| compound | symmetry | functional | result |
|---|---|---|---|
| GeI3Br | Pmn21 | r2SCAN+rVV10 | volume 41.4 Å³/atom |
| AuMgSr | Pnma | r2SCAN | elastic constant (C11) 69.7 GPa; elastic constant (C12) 38.9 GPa; elastic constant (C13) 28.0 GPa; elastic constant (C22) 64.5 GPa; elastic constant (C23) 39.3 GPa; elastic constant (C33) 55.1 GPa |